1. hexagonal Hf2S [P63/mmc]: r²SCAN bulk modulus 140 GPa